crystal, space group, method, result
Cs3NaZn2F9, P-3m1, DFT (r2SCAN), saturation magnetization 0.049 T; Fermi-level spin polarization -100 %
Hf4CoZn3, P4/mmm, DFT (r2SCAN), saturation magnetization 0.11 T; Fermi-level spin polarization 44 %
KNpO2(NO3)3, C2/c, r2SCAN+U, saturation magnetization 0.051 T
CoFeTi4S8, P-1, DFT (r2SCAN), saturation magnetization 0.17 T; Fermi-level spin polarization -58 %